First-principles data

PBEsol ΔSCF on r²SCAN+rVV10 geometries run on bare RuAl (110) substrate, C atom (bonded to H, 2 C and Ru; C-C 1.44 to 1.46 Å, C-Ru 2.12 Å; one of 2 alike) of intact adsorbed Ru(EtCp)2, adsorbate coverage of 1.00 per nm² (remark: not checked against measurements; partly dissociated, with a bond stretched by over 18%; at best metastable, as a reacted form is lower) finished: core-level C 1s binding-energy shift (relative to C bonded to H, 2 C and Ru in gaseous Ru(EtCp)2, a mean over 2 such atoms, after adding the adsorbate-free surface's work function) = -0.88 eV
rev-vdW-DF2 on r²SCAN+rVV10 geometries run on amorphous phase of MgSiO3, one triplet O2 molecule (remark: not checked against measurements; a learned potential made the glass; the search can miss sites where the gas takes an electron or reacts; in some cells a lower path may be missing, or counted from a lower form of the glass, or the gas is partly an ion, which semilocal DFT favours) finished: permeation energy barrier ΔE_perm (top of the easiest pathway through the glass, with the free gas as zero), median value for 5 cells = 2.76 eV, overall diffusion barrier along the optimal minimum-energy path (MEP) through the glass, referenced to the lowest-energy site (5-cell median) = 2.44 eV
HSE06 ΔSCF on r²SCAN+rVV10 geometries run on hydroxyl-covered monoclinic HfO2(001) with a bridging OH density of 7.6 × 10¹⁴ cm⁻², surface O atom (bonded to H and 2 Hf, and to Ti of the adsorbate; 0.1 Å above the adsorbate-free surface's top heavy atom) beside the adsorbed product of the step O-H* + Ti(OiPr)4 → O-Ti(OiPr)3* + iPrOH, adsorbate coverage of 0.95 per nm² (remark: its lab check passed, but had no case like this; the product may have lower forms) finished: O 1s core-level binding energy (CLBE, from the surface's pre-adsorption vacuum level, aligned to one measured peak) = 537.27 eV, ΔEB(O 1s) relative to the substrate line = 1.96 eV
LAK with a full core hole on r²SCAN geometries run on melt-quenched amorphous InGaZnO4 (quench rate 270 K/ps), O atom (neighbours Zn at 1.92 Å (which has 4 O), In at 2.08 Å (6 O), In at 2.09 Å (5 O)), defect-free, quenched sample 5, rearranged to a lower-energy structure, broadened by 1 eV, energy axis aligned to the experimental ZnO peak (remark: not checked against measurements; a learned potential made the glass) finished: oxygen K-edge photoabsorption cross section at peak 1 of 2 = 0.93 Mb, maximum cross-section σ_max of O K-edge absorption peak 2 of 2 = 0.79 Mb
PBEsol on HSE06 geometries run on 3C-SiC (space group F-43m), Co on Si's site, 3C polytype, charge 0, spin 1/2, about Cs symmetry, nucleus: Co with 4 C at 1.93 to 1.94 Å, part of the defect and with the most spin (remark: not checked against measurements; another electronic state than HSE06's) finished: CQ(⁵⁹Co) = -74.2 MHz
HISS run on α-alumina, vacancy–germanium complex (V(O)–Ge(Al)), overall spin moment 0 μB when the defect charge is +1, 1 μB when it is 0 (remark: such values missed their lab check) finished: photoluminescence linewidth at 0 K for recombination of a conduction-band electron with the defect in charge state +1 = 0.77 eV, emission bandwidth at 0 K for hole capture by a center of charge 0 = 0.74 eV
r²SCAN+rVV10 run on (101) surface of α-cristobalite SiO2 with 4.9 Q³ silanols/nm², band of the Si-O stretch of OH bonded to Si (mixed with the bend of OH bonded to Si; motion of the slab's own bonds; 5 modes per cell) at the reacting site before the step O-SiMe3* + Sn(NMe2)4 → O-Sn(NMe2)3* + SiMe3(NMe2) (earlier: SiMe3(NMe2) binds at O-H and loses NMe2 as HNMe2), 1.6 nm² supercell (remark: not checked against measurements) finished: IR intensity per cell from the dynamic dipole normal to the surface = 380 km/mol
HSE06 on r²SCAN geometries run on amorphous Ga-Zn oxide (Ga:Zn = 1:5), O atom (bonded to 1 Ga and 3 Zn; 2.11 Å from the defect) at interstitial H (charge -1; as a hydroxyl; nearest metals Zn at 2.3 Å, Zn at 2.3 Å, Zn at 2.4 Å, Zn at 2.4 Å and Zn at 2.5 Å) (remark: such values missed their lab check; a learned potential made the glass; it may ionize in a larger cell; metals trap two of the electrons, and in HSE06 such forms are almost never as stable as charge +1; includes a lasting rearrangement of the glass; the sign means little, as η is near 1) finished: ¹⁷O NMR quadrupolar coupling parameter C_Q = -2.78 MHz
HSE06 ΔSCF on r²SCAN geometries run on wurtzite gallium nitride (space group P63mc, #186), tin–magnesium complex (Sn(Ga)–Mg(Ga)), charge 0, atom: Sn with 4 N at 2.01 to 2.07 Å, part of the defect (remark: such values missed their lab check, which had only other elements) finished: Sn 3d core-level binding energy shift relative to substitutional Sn on the Ga site in charge state +1 = -0.48 eV
PBEsol on r²SCAN+rVV10 geometries run on wurtzite Al0.67Sc0.33N(0001) film sandwiched between two W(110) electrodes under short-circuit boundary conditions, 8 cation planes thick, ordered alloy with zigzag chains of the rarer cation, bcc W strained to fit the film, abrupt single-domain model, polarized from bottom to top, with one N moved from the film's outermost layer into the electrode at the bottom interface, one per 83 Å², neutral cell (remark: not checked against measurements) finished: energy to transfer that N atom into the electrode = 1.69 eV
harmonic transition-state theory on r²SCAN+rVV10//rev-vdW-DF2 run on the reaction MoH2(EtCp)2* → MoH2(EtCp)* + (EtCp)* on Mo(110) precovered with 9.1 O per nm², 1.75 nm² cell (remark: the same calculation in rev-vdW-DF2 missed its lab check on clean surfaces' barriers; may be too fast, as any rise to the separated fragments isn't counted) finished: common logarithm of the reaction probability per surface collision from the gas phase at 300 °C, layer blocking not included = 0.0
RPBE//rev-vdW-DF2 run on H2(ads) on NH-precovered Ir(111) with a NH areal density of 7.8 × 10^14 cm⁻², 1.03 nm² surface supercell (remark: the same calculation in rev-vdW-DF2 missed its lab check on clean surfaces; the layer rearranges into a lower form than its reference) finished: E_ads (negative if bound) = 0.00 eV, shift in adsorption energy vs. the clean surface (positive if weaker) = -0.02 eV
rev-vdW-DF2 on r²SCAN+rVV10 geometries run on amorphous phase of HfAl2O5, reaction Hf-O + H2 → Hf-H + H-O of one molecule with one Hf-O bond, one typical site with d(Hf–O) = 2.11 Å, CN(attacked Hf) = 7 O, CN(leaving O) = 2 Al + 1 Hf, angles at O = 100° and 101° to this bond (remark: not checked against measurements; a learned potential made the glass; other bonds change too; the search is unsure in glasses with a metal) finished: pre-reaction complex (PRC) formation energy from the free gas molecule and the empty glass host = 0.84 eV
r2SCAN meta-GGA run on carbon-doped BAs (F-43m) with a dopant concentration of 5.7×10²⁰ atoms/cm³ (1.56% of the boron replaced), neutral dopants in a periodic supercell, lattice constants fixed at the undoped r2SCAN values, -43m site symmetry (remark: not checked against measurements) finished: average bond length around C = 2.069 Å, displacement of the C atom from its ideal lattice site = 0.00 Å, average nearest-neighbor distance of the replaced atom in the undoped crystal = 2.072 Å
LAK on r²SCAN geometries run on amorphous oxide with a metal composition of In:Ga:Zn = 1:4:1, O atom (bonded to 1 In, 1 Ga and 1 Zn; 2.68 Å from the defect) at an O vacancy holding one H (charge +1; as H on metal; the missing O was bonded to 1 In, 1 Ga and 2 Zn; nearest metals Zn at 1.9 Å, Zn at 1.9 Å, In at 2.2 Å, Ga at 2.5 Å and Ga at 3.6 Å) (remark: such values missed their lab check; a learned potential made the glass) finished: ¹⁷O NMR quadrupolar coupling parameter C_Q = 3.97 MHz
r²SCAN+rVV10 run on ferroelectric orthorhombic (Pca2_1) Hf0.5Zr0.5O2(001) sandwiched between HfN(110) electrodes under short-circuit conditions, NaCl-type HfN strained onto a cation-ordered film of 8 cation planes, sharp-interface monodomain model, polarization relative to the cubic CaF₂-type structure (remark: the same calculation in HSE06 missed its lab check; the electrode is strained by up to 5.1%; electrons in the film probably pin an interface's barrier) finished: electron injection barrier at the electrode from which the polarization points away = 0.81 eV, n-type Schottky barrier with polarisation pointing towards the interface = 0.24 eV, Φp (P pointing away from the interface) = 3.76 eV, p-type SBH (polarization into the interface) = 4.33 eV